compound; space group; case; functional; remark; result
hcp Ta; P63/mmc; -; PBEsol+SOC; -; "near-Fermi-level density of states (DOS, window half-width ≈ 0.2 eV) 1.328 states/eV per atom; ⟨vF⟩ 4.640 10⁵ m/s"
Hf₂CoCu₃Al₂; P3m1; +0.8% uniaxial deformation along [112̄0]; r2SCAN meta-GGA; -; "near-Fermi-level density of states (DOS, window half-width ≈ 0.2 eV) 0.485 states/eV per atom; E_strain 0.657 meV/atom; longitudinal stress in uniaxial tension (+) or compression (−) 1.713 GPa"
TaCo₆Cu; P4/mmm; +3% uniaxial deformation along [001]; vdW-DF-cx; -; "near-Fermi-level density of states (DOS, window half-width ≈ 0.2 eV) 1.128 states/eV per atom; spin polarization near EF -80.72 %; highest spin moment of any atom 1.640 μ_B"
MgNi5Sn; P4/mmm; -; BLYP; -; near-Fermi-level density of states (DOS, window half-width ≈ 0.2 eV) 1.281 states/eV per atom
AgCuNiSn; Pmmm; at the lattice parameters of AgCuPdSn; vdW-DF2; -; "near-Fermi-level density of states (DOS, window half-width ≈ 0.2 eV) 0.516 states/eV per atom; ⟨vF⟩ 6.351 10⁵ m/s; highest spin moment of any atom 0.000 μ_B"
NiPt₅; P4/mmm; -; DFT-LDA; -; "near-Fermi-level density of states (DOS, window half-width ≈ 0.2 eV) 1.786 states/eV per atom; spin polarization near EF -5.95 %; highest spin moment of any atom 0.370 μ_B; orbital moment m_orb of the most strongly magnetic element 0.003 μ_B"
Ru₇Co; Fm3̄m; -; DFT (PBEsol); -; "near-Fermi-level density of states (DOS, window half-width ≈ 0.2 eV) 1.052 states/eV per atom; c11 530.0 GPa; c12 235.2 GPa"
Y₃Sc₃C₂; C2; -; HSE06 hybrid DFT; -; near-Fermi-level density of states (DOS, window half-width ≈ 0.2 eV) 0.864 states/eV per atom
NiPtAgCuTi₄; Pmm2; -; SOGGA; -; "near-Fermi-level density of states (DOS, window half-width ≈ 0.2 eV) 1.127 states/eV per atom; spin polarization near EF 0.82 %; highest spin moment of any atom 0.159 μ_B"
Sr₃BiO₆; R3̄; -0.5% uniaxial deformation along [0001]; r2SCAN meta-GGA; doubtful: the average over energy may be far from the value at the Fermi level itself, and can even change the other way; near-Fermi-level density of states (DOS, window half-width ≈ 0.2 eV) 1.212 states/eV per atom
Ni2W2Si3Ge; P4mm; +4.5% shear strain between [100] and [001]; optB88-vdW; -; near-Fermi-level density of states (DOS, window half-width ≈ 0.2 eV) 0.736 states/eV per atom
Hf₃Ge₂; P4/mbm; -1.2% (001) biaxial strain; SG4; -; "near-Fermi-level density of states (DOS, window half-width ≈ 0.2 eV) 0.680 states/eV per atom; E_strain 4.410 meV/atom; mean biaxial stress (tension positive) -2.912 GPa"
In4NSb3; P3m1; -; r2SCAN+SOC; -; near-Fermi-level density of states (DOS, window half-width ≈ 0.2 eV) 0.151 states/eV per atom
MnFeHfSi₂; I4̄m2; -; DFT (PBEsol); -; "near-Fermi-level density of states (DOS, window half-width ≈ 0.2 eV) 0.606 states/eV per atom; spin polarization near EF -34.40 %; highest spin moment of any atom 1.954 μ_B; magnetocrystalline anisotropy per atom (positive favours an easy axis over an easy plane) 0.038 meV/atom; E_MCA/V (easy axis positive) 0.448 MJ/m³; orbital moment m_orb of the most strongly magnetic element 0.027 μ_B"
Co₂Pt₇; P3̄1m; -; r2SCAN meta-GGA; -; "near-Fermi-level density of states (DOS, window half-width ≈ 0.2 eV) 0.804 states/eV per atom; spin polarization near EF -20.12 %; Hill-averaged shear modulus GH 92.41 GPa; Hill-averaged Young's modulus 246.2 GPa; c11 397.9 GPa; c12 180.1 GPa"
Y₃Si; R3̄m; -; DFT (PBEsol); -; "near-Fermi-level density of states (DOS, window half-width ≈ 0.2 eV) 1.454 states/eV per atom; ⟨vF⟩ 2.510 10⁵ m/s"
Ti₃S₃Se₂Te; P3m1; -; DFT-LDA; -; near-Fermi-level density of states (DOS, window half-width ≈ 0.2 eV) 0.348 states/eV per atom
PtTi₄Al₅; P4/m; +2.4% uniaxial deformation along [001]; LAK; -; near-Fermi-level density of states (DOS, window half-width ≈ 0.2 eV) 0.508 states/eV per atom
TaNb₂Cr₄Mo; Pmmm; -; N12; -; near-Fermi-level density of states (DOS, window half-width ≈ 0.2 eV) 0.689 states/eV per atom
BaMnNiP₂; I4̄m2; sheared by +1.5% between the [001] and [100] axes; rMS-RPBEl; -; near-Fermi-level density of states (DOS, window half-width ≈ 0.2 eV) 0.398 states/eV per atom
TiAuAl; P6₃/mmc; -1.5% (101̄0) biaxial strain; DFT (PBEsol); -; "near-Fermi-level density of states (DOS, window half-width ≈ 0.2 eV) 0.871 states/eV per atom; E_strain 5.596 meV/atom; mean biaxial stress (tension positive) -3.873 GPa"
Pb₃SnO; Pm3̄m; -; r2SCAN meta-GGA; -; near-Fermi-level density of states (DOS, window half-width ≈ 0.2 eV) 0.197 states/eV per atom
SnPdTe₃Se; P3m1; -0.75% (0001) biaxial strain; OFR2; -; near-Fermi-level density of states (DOS, window half-width ≈ 0.2 eV) 0.417 states/eV per atom
Os₄Au₅; I4/mmm; -; LDA (VWN); -; near-Fermi-level density of states (DOS, window half-width ≈ 0.2 eV) 0.834 states/eV per atom